DFT results

PdVTe6 in #2
functional: r2SCAN+rVV10
5p orbital population per Te atom (occupied states): 4.1
barycentre of the filled part of the Te 5p band referenced to the Fermi energy: -3.12 eV

CsCoPuSe3 in #63
functional: r2SCAN+rVV10
5p orbital population per Cs atom (occupied states): 6.0
barycentre of the filled part of the Cs 5p band referenced to the Fermi energy: -8.84 eV
3d orbital population per Co atom (occupied states): 7.5
barycentre of the filled part of the Co 3d band referenced to the Fermi energy: -2.78 eV
6d orbital population per Pu atom (occupied states): 2.3
5f orbital population per Pu atom (occupied states): 5.3

CaLaON in #57
functional: r²SCAN
2p orbital population per N atom (occupied states): 4.1
mean energy of the filled nitrogen 2p states measured from the valence band edge: -1.34 eV

YPd4Ga8 in #139
functional: r²SCAN
4p orbital population per Ga atom (occupied states): 2.1
barycentre of the filled part of the Ga 4p band referenced to the Fermi energy: -4.14 eV

Tl3SrCd2F9 in #164
functional: r²SCAN
2p orbital population per F atom (occupied states): 5.7
mean energy of the filled fluorine 2p states measured from the valence band edge: -1.71 eV

W3Al in #223
functional: r²SCAN
5d orbital population per W atom (occupied states): 5.0
barycentre of the filled part of the W 5d band referenced to the Fermi energy: -3.01 eV
3p orbital population per Al atom (occupied states): 2.4
barycentre of the filled part of the Al 3p band referenced to the Fermi energy: -3.86 eV

Na5InI6 in #12
functional: r2SCAN+rVV10
5s orbital population per In atom (occupied states): 2.0
mean energy of the filled indium 5s states measured from the valence band edge: -2.65 eV
5p orbital population per In atom (occupied states): 1.1
5p orbital population per I atom (occupied states): 5.6
mean energy of the filled iodine 5p states measured from the valence band edge: -2.19 eV

KTlUI6 in #163
functional: r2SCAN+U
3p orbital population per K atom (occupied states): 6.0
mean energy of the filled potassium 3p states measured from the valence band edge: -13.22 eV
6s orbital population per Tl atom (occupied states): 2.0
mean energy of the filled thallium 6s states measured from the valence band edge: -3.72 eV
6p orbital population per Tl atom (occupied states): 0.9
6d orbital population per U atom (occupied states): 2.4

NbRhZn2 in #216
functional: r²SCAN
4d orbital population per Nb atom (occupied states): 4.8
barycentre of the filled part of the Nb 4d band referenced to the Fermi energy: -2.29 eV
4d orbital population per Rh atom (occupied states): 8.4
barycentre of the filled part of the Rh 4d band referenced to the Fermi energy: -2.82 eV
3d orbital population per Zn atom (occupied states): 9.9
barycentre of the filled part of the Zn 3d band referenced to the Fermi energy: -7.35 eV

C7H7CuINO in #19
functional: r2SCAN+rVV10
2p orbital population per C atom (occupied states): 2.5
mean energy of the filled carbon 2p states measured from the valence band edge: -6.49 eV
2p orbital population per O atom (occupied states): 4.5
mean energy of the filled oxygen 2p states measured from the valence band edge: -5.20 eV
5p orbital population per I atom (occupied states): 5.5
mean energy of the filled iodine 5p states measured from the valence band edge: -3.11 eV

cadmium selenite (CdSeO3) in #62
functional: r²SCAN
4d orbital population per Cd atom (occupied states): 9.9
mean energy of the filled cadmium 4d states measured from the valence band edge: -6.45 eV
4p orbital population per Se atom (occupied states): 2.1
mean energy of the filled selenium 4p states measured from the valence band edge: -4.70 eV
2p orbital population per O atom (occupied states): 5.0
mean energy of the filled oxygen 2p states measured from the valence band edge: -2.72 eV

K4CaUSi4O14 in #118
functional: r²SCAN
3p orbital population per Si atom (occupied states): 0.9
mean energy of the filled silicon 3p states measured from the valence band edge: -4.15 eV
2p orbital population per O atom (occupied states): 5.0
mean energy of the filled oxygen 2p states measured from the valence band edge: -2.25 eV

Sc5CoIn4 in #123
functional: r²SCAN
5p orbital population per In atom (occupied states): 2.5
barycentre of the filled part of the In 5p band referenced to the Fermi energy: -2.58 eV

Cs2ThI8 in #12
functional: r2SCAN+rVV10
5p orbital population per Cs atom (occupied states): 6.0
mean energy of the filled cesium 5p states measured from the valence band edge: -7.86 eV
6d orbital population per Th atom (occupied states): 2.3
5f orbital population per Th atom (occupied states): 0.6
mean energy of the filled thorium 5f states measured from the valence band edge: -1.13 eV
5p orbital population per I atom (occupied states): 5.3

ordered UGa1.5Al0.5 in #194
functional: r²SCAN
4p orbital population per Ga atom (occupied states): 2.0
barycentre of the filled part of the Ga 4p band referenced to the Fermi energy: -3.31 eV
3p orbital population per Al atom (occupied states): 1.9
barycentre of the filled part of the Al 3p band referenced to the Fermi energy: -3.86 eV

Ba7Nb(BO3)6 in R-3
functional: r²SCAN
2p orbital population per O atom (occupied states): 5.0
mean energy of the filled oxygen 2p states measured from the valence band edge: -4.92 eV